Computed values

crystal, space group, system, method, remark, result
GeSi7, R3m, -1.5% biaxial strain in the (0001) plane, LDA, -, relative change in the (0001) interplanar spacing 0.693 %
ScTaO₄ (scandium orthotantalate), "P-4m2, tetragonal", at 3 GPa, LDA, -, calculated bandgap energy 2.5 eV
ordered InP₀.₆As₀.₄, "R3m, rhombohedral", -, PET-MAD-S 1.6 (machine-learned potential), -, enthalpy of formation -0.4 eV per atom
TiVCu₃Pb₃, "P4mm, tetragonal", -, PBEsol, -, mean density of states in a window of roughly ±0.2 eV centred on EF 0.792 states/eV per atom; spin polarization near the Fermi level 37.51 %; largest atomic spin magnetic moment 1.858 μB
La₄C₂N₅, "C2/m, monoclinic", -, PBE, -, calculated bandgap energy 0.0 eV
In₅GaP₆, "P3m1, trigonal", +1.5% uniaxial strain along [0001], PET-OMat-S+D3(BJ) (machine-learned potential), -, E_strain 1.957 meV/atom; tension-positive uniaxial stress 1.703 GPa
Mg6STe5, Cm, -, PW91, doubtful: it includes the strain energy of another functional's geometry, enthalpy of formation -1.0 eV per atom
SnCd₂Se₃, "I4/mmm, tetragonal", -, PBEsol, -, enthalpy of formation -0.5 eV per atom